First-principles data

clean monoclinic HfO$_{2}$(001) surface, Cl atom (bonded to O of the surface) of reacted Cl2 (split into Cl (on Hf) and Cl (on O)), at a coverage of 0.95/nm²
functional: r2SCAN ΔSCF on r2SCAN+rVV10 geometries
remark: its lab check passed, but had no case like this; the surface is metastable, as it has a lower form; other products may be lower; less sure, as electrons probably drifted into a level that the hole pulls down
binding energy E$_{b}$ of the chlorine 2p3/2 level with respect to the vacuum level of the surface without adsorbates (calibrated to one measured line): 206.50 eV

clean Rh(111) surface, Cl atom (in Cl3W; bonded to W, and to 2 Rh of the surface) of the adsorbed product of the step WCl4* → WCl3* + Cl* (earlier: WCl5 dissociates at its bond to Cl), at a coverage of 1.01/nm²
functional: PBEsol ΔSCF on r2SCAN+rVV10 geometries
remark: its lab check passed, but had no case like this; the product may have lower forms
Cl 2p3/2 core-level binding energy (CLBE, Fermi-level reference, aligned to one measured peak): 198.95 eV

bare w-ZnO(10-10), Cl atom (bonded to Mo) of intact adsorbed MoO2Cl2, at a coverage of 0.75/nm²
functional: HSE06 ΔSCF on r2SCAN+rVV10 geometries
remark: its lab check passed, but had no case like this; partly dissociated, with a bond stretched by over 18%; at best metastable, as a reacted form is lower; less sure, as electrons probably drifted into a level that the hole pulls down
binding energy E$_{b}$ of the chlorine 2p3/2 level with respect to the vacuum level of the surface without adsorbates (calibrated to one measured line): 204.40 eV

AlN(10-10), with one NH2 on each top Al and one H on each top N, Cl atom (bonded to Al; accepting 2 H bonds from N) of intact adsorbed AlMe2Cl, coverage 1.08 per nm²
functional: PBEsol ΔSCF on r2SCAN+rVV10 geometries
remark: its lab check passed, but had no case like this
binding energy E$_{b}$ of the chlorine 2p3/2 level with respect to the vacuum level of the surface without adsorbates (calibrated to one measured line): 202.97 eV

clean Pt(111) surface, Cl atom (bonded to Hf) of intact adsorbed HfCl4, at a coverage of 0.94/nm²
functional: RPBE ΔSCF on r2SCAN+rVV10 geometries
remark: its lab check passed, but had no case like this; a charge-transfer final state, so the main line may lie higher
Cl 2p3/2 core-level binding energy (CLBE, Fermi-level reference, aligned to one measured peak): 198.11 eV

adsorbate-free (100) surface of Si$_{0.5}$Ge$_{0.5}$ with p(2×2)-ordered tilted dimers, Cl atom (in Cl5Si2; bonded to Si; Cl-Si 2.07 Å; one of 4 alike) of reacted Si2Cl6 (split into Cl5Si2 (on Ge) and Cl (on Si)), at a coverage of 0.82/nm²
functional: PBEsol ΔSCF on r2SCAN+rVV10 geometries
remark: its lab check passed, but had no case like this; one random arrangement of the alloy; other products may be lower
binding energy E$_{b}$ of the chlorine 2p3/2 level with respect to the vacuum level of the surface without adsorbates (calibrated to one measured line): 204.60 eV

a-Ta$_{2}$O$_{5}$ (4.7 OH/nm²), Cl atom (bonded to Hf; accepting an H bond from O; one of 3 alike) of intact adsorbed HfCl4, at a coverage of 0.79/nm²
functional: PBEsol ΔSCF on r2SCAN+rVV10 geometries
remark: its lab check passed, but had no case like this; one small patch, and a learned potential made the glass; the surface is metastable, as it has a lower form
binding energy E$_{b}$ of the chlorine 2p3/2 level with respect to the vacuum level of the surface without adsorbates (calibrated to one measured line): 203.09 eV

non-passivated (11-20) surface of 4H-SiC, Cl atom (bonded to Si of the surface) of reacted HCl (split into Cl (on Si) and H (on C)), at a coverage of 0.93/nm²
functional: HSE06 ΔSCF on r2SCAN+rVV10 geometries
remark: other products may be lower
binding energy E$_{b}$ of the chlorine 2p3/2 level with respect to the vacuum level of the surface without adsorbates (calibrated to one measured line): 204.01 eV

hydroxylated monoclinic ZrO2(-111), with 4.5 bridging OH per nm², Cl atom (in Cl2Hf; bonded to Hf, and to Zr of the surface) of the adsorbed product of the step O-H* + O-HfCl3* → (O)2HfCl2* + HCl (earlier: HfCl4 binds at O-H and loses Cl as HCl), coverage 0.75 per nm²
functional: PBEsol ΔSCF on r2SCAN+rVV10 geometries
remark: its lab check passed, but had no case like this; the product may have lower forms
binding energy E$_{b}$ of the chlorine 2p3/2 level with respect to the vacuum level of the surface without adsorbates (calibrated to one measured line): 203.26 eV

bixbyite (Ia-3) In$_{2}$O$_{3}$ with a hydroxylated (111) face carrying bridging OH at an areal density of 3.4 nm⁻², Cl atom (in AlCl2; bonded to Al) of the adsorbed product of the step O-H* + AlCl3 → O-AlCl2* + HCl, at a coverage of 0.56/nm²
functional: r2SCAN ΔSCF on r2SCAN+rVV10 geometries
remark: its lab check passed, but had no case like this; the product may have lower forms
binding energy E$_{b}$ of the chlorine 2p3/2 level with respect to the vacuum level of the surface without adsorbates (calibrated to one measured line): 203.23 eV

fluorinated (111) surface of cubic bixbyite Y$_{2}$O$_{3}$ with 3.1 bridging F atoms per nm², Cl atom (bonded to 3 Y of the surface) of reacted MoO2Cl2 (split into ClMoO2 (on O and Y) and Cl (on Y)), at a coverage of 0.52/nm²
functional: HSE06 ΔSCF on r2SCAN+rVV10 geometries
remark: its lab check passed, but had no case like this; other products may be lower
binding energy E$_{b}$ of the chlorine 2p3/2 level with respect to the vacuum level of the surface without adsorbates (calibrated to one measured line): 203.05 eV

clean Cu(111) surface, Cl atom (bonded to 2 Al) of intact adsorbed Al2Cl6, at a coverage of 1.14/nm²
functional: r2SCAN ΔSCF on r2SCAN+rVV10 geometries
remark: its lab check passed, but had no case like this; partly dissociated, with a bond stretched by over 18%; at best metastable, as a reacted form is lower
Cl 2p3/2 core-level binding energy (CLBE, Fermi-level reference, aligned to one measured peak): 200.09 eV

bare TiN(100), Cl atom (bonded to Si, and to Ti of the surface; one of 2 alike) of intact adsorbed SiCl2, coverage 0.86 per nm²
functional: RPBE ΔSCF on r2SCAN+rVV10 geometries
remark: its lab check passed, but had no case like this
Cl 2p3/2 core-level binding energy (CLBE, Fermi-level reference, aligned to one measured peak): 199.88 eV

2×1-reconstructed Si(100) slab with both atoms of every dimer singly H-terminated, Cl atom (bonded to Mo; Cl-Mo 2.25 Å; one of 2 alike) of intact adsorbed MoOCl4, at a coverage of 0.85/nm²
functional: r2SCAN ΔSCF on r2SCAN+rVV10 geometries
remark: its lab check passed, but had no case like this; partly dissociated, with a bond stretched by over 18%; at best metastable, as a reacted form is lower; a bond of the surface opens; less sure, as electrons probably drifted into a level that the hole pulls down
binding energy E$_{b}$ of the chlorine 2p3/2 level with respect to the vacuum level of the surface without adsorbates (calibrated to one measured line): 203.48 eV

bare non-crystalline Al$_{2}$O$_{3}$, Cl atom (bonded to Ti; Cl-Ti 2.23 Å) of intact adsorbed TiCl4, at a coverage of 0.90/nm²
functional: PBEsol ΔSCF on r2SCAN+rVV10 geometries
remark: its lab check passed, but had no case like this; one small patch, and a learned potential made the glass; at best metastable, as a reacted form is lower
binding energy E$_{b}$ of the chlorine 2p3/2 level with respect to the vacuum level of the surface without adsorbates (calibrated to one measured line): 204.16 eV

hydroxylated (0001) slab of hexagonal La$_{2}$O$_{3}$ (OH coverage: 10.0 nm⁻²), Cl atom (in Cl3Ti; bonded to Ti, and to La of the surface; accepting 2 H bonds from O; one of 2 alike) of the adsorbed product of the step O-H* + TiCl4 → O-TiCl3* + HCl, at a coverage of 0.83/nm²
functional: PBEsol ΔSCF on r2SCAN+rVV10 geometries
remark: its lab check passed, but had no case like this; one of several forms of this termination; the surface is metastable, as it has a lower form; the product may have lower forms; a little less sure, as it converged slowly
binding energy E$_{b}$ of the chlorine 2p3/2 level with respect to the vacuum level of the surface without adsorbates (calibrated to one measured line): 202.03 eV

α-cristobalite SiO$_{2}$ (101) with a trimethylsiloxy grafting density of 2.4 nm⁻² and a surface OH density of 2.4 nm⁻², Cl atom (bonded to Mo; one of 3 alike) of intact adsorbed MoCl5, at a coverage of 0.61/nm²
functional: HSE06 ΔSCF on r2SCAN+rVV10 geometries
remark: its lab check passed, but had no case like this; one of several forms of this termination; less sure, as electrons probably drifted into a level that the hole pulls down
binding energy E$_{b}$ of the chlorine 2p3/2 level with respect to the vacuum level of the surface without adsorbates (calibrated to one measured line): 204.36 eV

(OH + H)/Ge(100)-(2×1) (one pair per dimer, all OH on one side of the row), Cl atom (in Cl3Si; bonded to Si; one of 3 alike) of reacted SiHCl3 (split into Cl3HOSi (with OH from the slab, with no bond to the surface) and H (on Ge)), at a coverage of 0.78/nm²
functional: r2SCAN ΔSCF on r2SCAN+rVV10 geometries
remark: its lab check passed, but had no case like this; other products may be lower
binding energy E$_{b}$ of the chlorine 2p3/2 level with respect to the vacuum level of the surface without adsorbates (calibrated to one measured line): 205.05 eV

clean (110) surface of GaAs, Cl atom (bonded to B; Cl-B 1.80 Å) of intact adsorbed BCl3, at a coverage of 0.74/nm²
functional: HSE06 ΔSCF on r2SCAN+rVV10 geometries
remark: its lab check passed, but had no case like this
binding energy E$_{b}$ of the chlorine 2p3/2 level with respect to the vacuum level of the surface without adsorbates (calibrated to one measured line): 204.09 eV

bare β-Ga$_{2}$O$_{3}$ (010) surface, Cl atom (bonded to 2 Ga of the surface; one of 2 alike) of reacted Si2Cl6 (split into Cl4Si2 (on O) and 2 × Cl (on Ga)), at a coverage of 0.73/nm²
functional: r2SCAN ΔSCF on r2SCAN+rVV10 geometries
remark: its lab check passed, but had no case like this; the surface is metastable, as it has a lower form; other products may be lower
binding energy E$_{b}$ of the chlorine 2p3/2 level with respect to the vacuum level of the surface without adsorbates (calibrated to one measured line): 205.28 eV

clean Pd(111) surface, Cl atom (bonded to 3 Pd of the surface) of reacted ClF3 (split into Cl (on Pd) and 3 × F (on Pd)), at a coverage of 0.95/nm²
functional: PBEsol ΔSCF on r2SCAN+rVV10 geometries
remark: its lab check passed, but had no case like this; other products may be lower
Cl 2p3/2 core-level binding energy (CLBE, Fermi-level reference, aligned to one measured peak): 198.15 eV

clean Mo(110) surface, Cl atom (bonded to 3 Mo of the surface; one of 2 alike) of reacted AlMeCl2 (split into CH3Al (on Mo) and 2 × Cl (on Mo)), at a coverage of 0.89/nm²
functional: PBEsol ΔSCF on r2SCAN+rVV10 geometries
remark: its lab check passed, but had no case like this; other products may be lower
Cl 2p3/2 core-level binding energy (CLBE, Fermi-level reference, aligned to one measured peak): 199.54 eV

a-SiO$_{2}$ on a-InGaZnO$_{4}$ (model 2), added Cl atom (bonded to 2 Ga at 2.26 to 2.48 Å with an angle of 120°; 6.4 Å into the amorphous InGaZnO4 from the interface) at an O vacancy with added Cl (charge +1; 6.4 Å into the amorphous InGaZnO4 from the interface) in a stack
functional: PBEsol ΔSCF on HSE06 geometries
remark: atoms' shifts narrowly missed their lab check; one small model of the interface; includes a wider rearrangement of the stack
Cl 2p3/2 core-level binding energy referenced to the a-InGaZnO$_{4}$ VBM (calibrated against one experimental line): 198.29 eV

bare C54-TiSi2(001), Cl atom (in Cl2MoO; bonded to Mo, and to Ti of the surface; Cl-Mo 2.44 Å, Cl-surface Ti 2.58 Å) of reacted MoOCl4 (split into Cl2Mo (on Si and Ti), O (on Si and Ti) and 2 × Cl (on Ti)), coverage 0.64 per nm²
functional: PBEsol ΔSCF on r2SCAN+rVV10 geometries
remark: its lab check passed, but had no case like this; the thin slab distorts; the surface is metastable, as it has a lower form; other products may be lower
Cl 2p3/2 core-level binding energy (CLBE, Fermi-level reference, aligned to one measured peak): 198.40 eV

SiO$_{2}$/Si(110) stack, added Cl atom (bonded to 1 Si at 2.03 Å; 2.4 Å into the amorphous SiO2 from the interface) at a Si dangling bond (backed by two O and one Si) with added Cl (charge 0; 1.8 Å into the amorphous SiO2 from the interface) in a stack
functional: PBEsol ΔSCF on HSE06 geometries
remark: atoms' shifts narrowly missed their lab check; one small model of the interface
Cl 2p3/2 BE (vs. Si VBM, calibrated to one measured peak): 199.16 eV

clean W(110) surface, Cl atom (bonded to Si, and to W of the surface; one of 2 alike) of intact adsorbed Si(nPr)Cl3, at a coverage of 0.88/nm²
functional: RPBE ΔSCF on r2SCAN+rVV10 geometries
remark: its lab check passed, but had no case like this; at best metastable, as a reacted form is lower
Cl 2p3/2 core-level binding energy (CLBE, Fermi-level reference, aligned to one measured peak): 200.44 eV

clean anatase TiO$_{2}$(101), Cl atom (bonded to Al, and to Ti of the surface; one of 2 alike) of intact adsorbed AlCl3, at a coverage of 0.86/nm²
functional: PBEsol ΔSCF on r2SCAN+rVV10 geometries
remark: its lab check passed, but had no case like this
binding energy E$_{b}$ of the chlorine 2p3/2 level with respect to the vacuum level of the surface without adsorbates (calibrated to one measured line): 204.45 eV

(0001) surface of ruthenium with every fcc hollow occupied by one hydrogen atom, Cl atom (bonded to Al; one of 2 alike) of intact adsorbed AlMeCl2, at a coverage of 0.99/nm²
functional: RPBE ΔSCF on r2SCAN+rVV10 geometries
remark: its lab check passed, but had no case like this
Cl 2p3/2 core-level binding energy (CLBE, Fermi-level reference, aligned to one measured peak): 198.05 eV

amorphous HfO2 on monolayer WSe2, added Cl atom (bonded to 1 Hf at 2.38 Å; 1.2 Å into the amorphous HfO2 from the interface) at an O dangling bond (backed by one Hf) with Cl in place of the O (charge 0; 1.2 Å into the amorphous HfO2 from the interface) in a stack
functional: r2SCAN ΔSCF on HSE06+D3(BJ) geometries
remark: atoms' shifts narrowly missed their lab check; one small model of the interface
Cl 2p3/2 binding energy referenced to the valence band maximum of monolayer WSe$_{2}$, single-line calibrated: 197.26 eV

clean Ti(0001) surface, Cl atom (in Cl2Hf; bonded to Hf, and to 2 Ti of the surface; one of 2 alike) of reacted HfCl4 (split into Cl2Hf (on Ti) and 2 × Cl (on Ti)), at a coverage of 0.84/nm²
functional: RPBE ΔSCF on r2SCAN+rVV10 geometries
remark: its lab check passed, but had no case like this; other products may be lower
Cl 2p3/2 core-level binding energy (CLBE, Fermi-level reference, aligned to one measured peak): 199.75 eV

clean (10-10) surface of GaN, Cl atom (bonded to Si; Cl-Si 2.03 Å) of intact adsorbed Si2Cl6, at a coverage of 1.01/nm²
functional: HSE06 ΔSCF on r2SCAN+rVV10 geometries
remark: its lab check passed, but had no case like this; partly dissociated, with a bond stretched by over 18%; at best metastable, as a reacted form is lower
binding energy E$_{b}$ of the chlorine 2p3/2 level with respect to the vacuum level of the surface without adsorbates (calibrated to one measured line): 205.26 eV

0.25 ML O(fcc)/Ir(111)-(2×2), Cl atom (bonded to Mo; Cl-Mo 2.26 Å; one of 2 alike) of intact adsorbed MoCl5, at a coverage of 0.98/nm²
functional: PBEsol ΔSCF on r2SCAN+rVV10 geometries
remark: its lab check passed, but had no case like this; may be in another magnetic state; at best metastable, as a reacted form is lower; a bond of the surface opens
Cl 2p3/2 core-level binding energy (CLBE, Fermi-level reference, aligned to one measured peak): 197.57 eV